First-principles data

Compound & Symmetry & Functional & Calculated least direct gap [eV] \\
\hline
In$_2$Po$_2$Te & Cc & HSE06 hybrid DFT & 0.66 \\
LiInSi$_2$Se$_6$ & Cc & HSE06 hybrid DFT & 3.00 \\